Calculated properties

- rubidium hexafluorozirconate (P-3m1): r²SCAN static relative permittivity 7.8
- Sr2LuNbO6 (P2_1/c), conduction electrons: r²SCAN + spin-orbit coupling thermopower S with 1e+18 carriers/cm³ at 900 K -775 μV/K, thermopower S with 1e+19 carriers/cm³ at 900 K -577 μV/K, thermopower S with 1e+20 carriers/cm³ at 900 K -380 μV/K, thermopower S with 1e+21 carriers/cm³ at 900 K -191 μV/K
- Sb2O2(SO4) (P2_12_12): r²SCAN and r²SCAN+rVV10 largest linear electro-optic coefficient 3.66 pm/V, maximum electro-optic figure of merit n³r 24.4 pm/V, maximum electro-optic figure of merit n³r/ε (ε along the field) 2.16 pm/V
- Y4CuO7 (C2/m): r²SCAN V/N 12.9 Å³ per atom
- orthorhombic sodium tantalum oxide (Pnma), at 600 K: r²SCAN κ_lat (a axis) 2.7 W/(m K), lattice contribution to the b-axis thermal conductivity 2.6 W/(m K), phonon thermal conductivity parallel to c 2.8 W/(m K)
- nickel tantalate (P321), at 300 K: r²SCAN+U ω at 50% κ_ph accumulation (100 nm grains) 77 1/cm, ω at 90% κ_ph accumulation (100 nm grains) 208 1/cm
- Cs2NaHoCl6 (Fm-3m): r²SCAN and r²SCAN+rVV10 static relative permittivity 7.2
- olivine-type LiNiAsO4: r²SCAN+U phonon free energy F_ph(50 K) 73 meV atom⁻¹, phonon free energy F_ph(100 K) 72 meV atom⁻¹, phonon free energy F_ph(200 K) 64 meV atom⁻¹, phonon free energy F_ph(298 K) 50 meV atom⁻¹, phonon free energy F_ph(600 K) -30 meV atom⁻¹, phonon free energy F_ph(1000 K) -190 meV atom⁻¹
- CdIn2GeAs4 (I-42m): HSE06 + spin-orbit coupling intrinsic Seebeck coefficient at 300 K with DOS scattering -727 μV/K, intrinsic Seebeck coefficient at 600 K with DOS scattering -344 μV/K, intrinsic Seebeck coefficient at 900 K with DOS scattering -217 μV/K
- antifluorite magnesium stannide, free holes: r²SCAN + spin-orbit coupling (remark: The undoped crystal's own electrons and holes change the coefficient by 10 μV/K or more up to 10¹⁹ per cm³ at 300 K, up to 10²⁰ at 600 K and up to 10²⁰ at 900 K, and the second set's often at heavier doping and lower temperature too. Those values, of which some even have their sign reversed, hang on the gap, and on giving electrons and holes the same relaxation time. r2SCAN usually makes a gap too narrow. HSE06 gives these bands a gap of 0.03 eV) maximum PF/τ at 300 K with a Seebeck coefficient of at least 100 μV/K in magnitude 6.1 ×10¹⁰ W/(m K² s), maximum PF/τ at 600 K with a Seebeck coefficient of at least 100 μV/K in magnitude 24 ×10¹⁰ W/(m K² s), maximum PF/τ at 900 K with a Seebeck coefficient of at least 100 μV/K in magnitude 51 ×10¹⁰ W/(m K² s)
- Ca4N2S (Cmcm): r²SCAN + spin-orbit coupling intrinsic conductivity per unit relaxation time (σ/τ) at T = 900 K 0.0013 ×10¹⁸ per Ω m s
- NbMnGe (P-62m): r²SCAN mean force-constant self-term for Nb 168 N/m, mean force-constant self-term for Mn 152 N/m, mean force-constant self-term for Ge 203 N/m